Computed values

| Compound | Space group | System | Functional | Remark | Lattice parameter c [Å] |
|---|---|---|---|---|---|
| KNaLi2Se2 | P4mm | under biaxial strain of +1% in the (001) plane | DFT (PBE) | doubtful | 7.107 |
| Hg6SeTe5 | P3m1 | - | DFT (PBEsol) | doubtful | 22.34 |